formula  space group  system  method  result
SrPtIn  Pnma, orthorhombic  -  a learned potential, on slabs that it relaxed and DFT didn't  weighted surface energy ⟨γ⟩ from the Wulff construction (slabs optimised with an ML potential, not with DFT) 0.96 J/m²; Wulff area fraction of the main facet family from slabs relaxed with a machine-learning potential but not with DFT 31 %; flatness of the Wulff construction from slabs optimized with a machine-learned interatomic potential and not with DFT 1.1; elongation of the Wulff construction from slabs optimized with a machine learning interatomic potential but not with DFT 1.05; Wulff particle sphericity Ψ (surface slabs relaxed by a machine-learning force field, not DFT) 0.95
Na2PbIn2O6  C2/m, monoclinic  -  r2SCAN  computed minimum direct energy gap 2.14 eV
CoTi2O5  Cmc21, orthorhombic  ion: Cu, by: interstitial, directions: 1  r2SCAN+U (on a learned potential's structures, which DFT didn't relax again where its forces were small, with any size correction from that potential's own relaxations)  interstitial Cu migration barrier along the lowest-energy path 0.614 eV
InGa7As8  F-43m  -  r2SCAN  bulk modulus 70 GPa
Hf2ON2  P1, triclinic  oxygen self-interstitial  the study of a defect (r2SCAN, against HSE06's band edges)  energy of formation of the defect with the Fermi energy at the gap centre, in the growth limit that favours it 1.84 eV; energy to form the interstitial from its elemental reservoir at a mid-gap Fermi level -2.43 eV
MgAl2Se2S2  R-3m  -  r2SCAN+rVV10  ΔHf -1.28 eV atom⁻¹
Mg2HgTe3  Cc  interstitial Ni  r2SCAN+rVV10, against HSE06's band edges  donor level below the CBM 0.89 eV; depth of the deepest CTL from the closest band edge 0.89 eV
Ag2HgGeTe2S2  C2, monoclinic  -  r2SCAN  bulk modulus 43 GPa